Within rMS-RPBEl, monoclinic ZnSnPSb (Cc, no. 9) is found to have a theoretical bandgap energy of 0.2 eV.

monoclinic InGaLu₂O₆ (C2/m, no. 12) was studied in optB88-vdW, where its theoretical bandgap energy equals 2.8 eV.

tetragonal PdPb₂(100) surface (I4/mcm, no. 140) (10.3 Å film) was studied in r2SCAN meta-GGA, where its specific surface energy equals 0.5 J/m2.

Within r2SCAN meta-GGA, the neutral hydrogen interstitial in trigonal Nb₂CN (P3m1, no. 156) (32-atom cell) is found to have a near-Fermi-level density of states (DOS, window half-width ≈ 0.4 eV) of 0.350 states/eV per atom.

Within r2SCAN meta-GGA, trigonal RuNi₃Cu₂(112̄0) surface (P3m1, no. 156) (3.8 Å film) (remark: doubtful) is found to have a work function of 4.3 eV.

Within r²SCAN+rVV10, monoclinic Pb₂HgO₂Cl₂ (C2/m, no. 12) is found to have a theoretical bandgap energy of 2.6 eV.

trigonal Y₃PSe₂(101̄0) surface (P3̄m1, no. 164) (13.8 Å film) was studied in HSE06 hybrid DFT (remark: doubtful: it includes the strain energy of another functional's geometry), where its specific surface energy equals 1.1 J/m2.

Magnesium incorporated on the nickel sublattice (site 3 of 3) in rhombohedral Ba₆Ni₅O₁₅ (R32, no. 155) (1 in 5) was studied in r2SCAN meta-GGA, where its net magnetic moment of the simulation cell (spin only) equals 0.001 μB and its largest single-site spin moment (m_max) equals 0.001 μB.